First-principles data

r²SCAN-L run on GaAlB2N4 (R3m), at a pressure of 9 GPa finished: volume = 8 Å³ per atom
PBEsol run on Ca2Au2AsSb (P3m1) finished: density of states within about 0.2 eV of the Fermi level = 0.071 states/eV per atom, shear modulus (Hill average) = 29.99 GPa, Young's modulus (Hill average) = 76.63 GPa, elastic constant C11 = 144.8 GPa, elastic constant C12 = 82.45 GPa, elastic constant C13 = 33.15 GPa
r²SCAN run on ZrSi2-type HfGe2, ε_biax = -4.5% in the (010) plane finished: longest distance from Ge to its first shell of neighbours = 2.844 Å, strain normal to the (010) plane = 4.298 %
PBEsol run on Cu2Al2SeSTe2 (C2) finished: mean electron mass = 0.15 electron masses
r²SCAN run on AcZn2PAs3N (Cm) (remark: doubtful) finished: mean electron mass = 0.42 electron masses
PET-OMat-S (machine-learned potential) run on Be2ZnHgSe4 (I-4) finished: bulk modulus = 60 GPa
PET-OMAD-S (machine-learned potential) run on CrB-type VB finished: lowest optical phonon at the zone centre (negative if imaginary) = 285.3 cm⁻¹
HSE06 run on Mo3Nb3Pt2 (R32) finished: theoretical band gap = 0.0 eV
HSE06 run on Hf6ScInN2 (Amm2) finished: theoretical band gap = 0.0 eV
r²SCAN+SOC run on NbVN (P4/nmm) finished: density of states within about 0.2 eV of the Fermi level = 0.479 states/eV per atom
HSE06 run on CaBr3 (P-1), keeping the SrBr3 lattice finished: theoretical smallest direct gap = 2.750 eV
LDA run on HfTi2Cr (Immm) finished: density of states within about 0.2 eV of the Fermi level = 1.163 states/eV per atom, mean Fermi velocity = 2.680 10⁵ m/s
PBEsol run on CdAl4As4S (R3m) (remark: doubtful) finished: mean electron mass = 0.12 electron masses
r²SCAN run on Cu3Sn4 (C2/m) finished: bulk modulus = 81 GPa
PBEsol run on VAg (P4/nmm), on the lattice of TiAg (remark: doubtful) finished: mean Fermi velocity = 2.724 10⁵ m/s
PBEsol run on MgBi2O6 (P-31m) finished: energy of formation = -1.3 eV per atom